DFT results

According to HSE, a neutral Cu interstitial defect in ordered Cd0.875Hg0.125S0.875Se0.125 (R3m, #160) (48-atom host supercell) has a calculated largest gap near E_F of 1.034 eV and a calculated HOMO-LUMO energy gap ΔE_HL of 0.000 eV. According to r²SCAN, Zn substituting for Tl in Ra2TlTaO6 (Fm-3m) (1 in 4) has an a-axis lattice constant of 8.468 angstrom, a ⟨d_NN⟩ (dopant site, 6-fold coordination) of 2.215 angstrom and a ΔV/V (per-atom volumes) of -1.750 %. At the r²SCAN level, As2OTi6 (C2/m, #12) shows a volume per atom of 14.6 Å3/atom. According to GGA-PBEsol, a (101) slab of ordered CoGa0.8Al0.2 (P4/mmm, #123) (t_film = 11.1 Å) has a mean density of states in a window of roughly ±0.2 eV centred on E_F of 0.662 states/eV per atom and a largest on-site spin moment of 1.316 Bohr magnetons. At the GGA-PBEsol level, a neutral Zn-site vacancy in Au6GaZn (C2/m, #12) (relative to the pure elements, supercell of 32 atoms) shows an E_f of 0.45 eV. According to GGA-PBEsol, an Au substitutional on Zn in Ba3Pd4Zn4 (I-42m, #121) (sublattice concentration 1/12) has a mean density of states in a window of roughly ±0.4 eV centred on E_F of 0.548 states/eV per atom. At the HSE level, Cr3Cu2S8Sb (R-3m, #166) shows a mean density of states in a window of roughly ±0.4 eV centred on E_F of 0.118 states/eV per atom, a spin polarization near E_F of 18.40 % and a largest on-site spin moment of 2.877 Bohr magnetons. According to r²SCAN, Ga2GeSnY3 (Cm, #8) has a B_0 of 75 GPa. According to HSE, the (101) surface of Co2ZnAl3 (P4/mmm) (8.2 Å film) (remark: doubtful: it includes the strain energy of another functional's geometry) has a surface energy per unit area of 1.82 J m-2. At the r²SCAN level, neutral interstitial Cu in CuLa4Pt3 (Pmm2, #25) (relative to the pure elements, supercell of 32 atoms) shows an E_f of 0.78 eV. At the HSE level, a neutral Sn-site vacancy (site 1 of 3) in Ca2Ir3RhSn4 (P-4m2, #115) (relative to the pure elements, supercell of 30 atoms) (remark: doubtful: it includes the strain energy of another functional's geometry) shows an E_f of 2.66 eV. At the optB86b-vdW level, a W substitutional on Sc (6-fold site) in IrSc2 (Fd-3m, #227) (sublattice concentration 1/16) (remark: doubtful: it includes the strain energy of another functional's geometry) shows a ΔE_sub of 1.24 eV. At the r2SCAN+SOC level, an Ag substitutional on Al in AlCTi2 MAX phase (P63/mmc, #194) (sublattice concentration 1/8) shows a ΔE_sub of 1.37 eV. According to r2SCAN+SOC, the (110) surface of MgZr2Ir3 (P4/mmm) (9.3 Å film) has an E_vac − E_F of 4.35 eV. At the HSE level, Ga2GeTe (I-42d, #122) shows a calculated E_g (direct) of 0.952 eV. At the vdW-DF2 level, CuGe2Zr6 (P-62m, #189) shows a mean density of states in a window of roughly ±0.4 eV centred on E_F of 1.156 states/eV per atom.